Simulation summary

Compound, Space group, Functional, Remark, Energy of mixing from Na2O and K2O in the Fm-3m structure [meV/atom]
ordered K0.5Na1.5O, Pn-3m, HSE06 hybrid DFT, doubtful: it includes the strain energy of another functional's geometry, 84.77
ordered K1.75Na0.25O, P-43m, PET-OMAD-S (machine-learned potential), doubtful: the cell and its end members may not have kept one structure, 22.28